clean Al(111), surface Al atom (bonded to 9 Al, and to O of the adsorbate; 0.2 Å above the adsorbate-free surface's top heavy atom; one of 3 alike) beside intact adsorbed O3, coverage = 0.91/nm2 by r²SCAN on r²SCAN+rVV10 geometries (remark: at best metastable, as a reacted form is lower) → Bader charge of Al (ground state) 0.70 e, Bader charge of Al (with the core hole, counting its charge) -0.55 e, range of the initial-state Al 2p3/2 shifts over the like atoms (highest less lowest) 0.36 eV
clean Cu(111), ordered monolayer of the carboxylic acid C12H24O2 (R-COOH → RCOO* + ½ H2, R = undecyl), 4.55 molecules per square nanometre, with 1 in the computational cell by rev-vdW-DF2 (remark: not checked against measurements) → reaction energy per molecule (from the uncoated surface and the gas, negative if favourable) -1.46 eV, reaction energy per area (from the uncoated surface and the gas, negative if favourable) -6.7 eV/nm², work function of the uncoated surface 5.06 eV
amorphous mixed oxide of indium, gallium and zinc in the atomic proportions 1:3:2, Ga atom (bonded to 4 O; 3.88 Å from the defect) at interstitial H (charge -1; as a hydroxyl; nearest metals Zn at 2.2 Å, Ga at 2.5 Å, Ga at 2.7 Å, In at 2.8 Å and Ga at 3.0 Å) by r²SCAN (remark: not checked against measurements; a learned potential made the glass; it may ionize in a larger cell; metals trap two of the electrons, and in HSE06 such forms are almost never as stable as charge +1; includes a lasting rearrangement of the glass; without the cell's charged background, about 0.2 eV higher per unit of positive charge; with the core hole its sign may differ) → initial-state Ga 1s binding-energy shift (relative to its element's mean in the defect-free film) -0.17 eV, initial-state Ga 1s binding-energy shift (relative to the same atom without the defect) 0.08 eV
a 2-atom Sn cluster on Ru(0001), with a quarter layer of O in hcp hollows (2×2), unreacted with the surface by RPBE (remark: the same calculation in r2SCAN+rVV10 missed its lab check) → energy of the heaped or upright form less the flat-lying form 1.98 eV
α-cristobalite SiO2(101) surface with 4.9 single silanol groups per nm², O atom (in a molecule with no bond to the surface; bonded to C and Si; accepting an H bond from O) of intact adsorbed SiMe3(OEt), coverage = 0.61/nm2 by r²SCAN on r²SCAN+rVV10 geometries → Bader charge of O (ground state) -1.39 e, Bader charge of O (with the core hole, counting its charge) -0.80 e, adsorbate's gain of Bader electrons with the core hole (which overstates the charge transfer) 0.08
H2S on hydroxyl-covered monoclinic ZrO2 (-111) with μ1-OH, bridging OH and H2O densities of 2.3, 2.3 and 2.3 nm⁻², respectively, molecular adsorption, coverage 0.75 nm⁻² by ωB97M-V//r²SCAN+rVV10 (remark: not checked against measurements) → adsorption energy (negative if bound) -0.66 eV
clean Mo(110), reaction MoCp2H2 → MoH(C5H5)2* + H* (MoCp2H2 = bis(cyclopentadienyl)dihydridomolybdenum) at a full inhibitor layer of butanethiol (bound by BuSH → C4H9S* + ½ H2; 5.9 per nm²), less one molecule per cell,, surface cell area 1.54 nm² by rev-vdW-DF2//r²SCAN+rVV10 (remark: not checked against measurements; the inhibitors move aside, over an unknown barrier) → reaction energy (from the separated reactants to the adsorbed products) 0.15 eV
4H-SiC [P63mc], Ir interstitial, spin-polarized, total moment 0 μB at charge state +1 and 1 μB at charge state 0 by r²SCAN (remark: such values missed their lab check) → emission width at 0 K (electron capture at charge +1) 0.28 eV, emission width at 0 K (hole capture at charge 0) 0.31 eV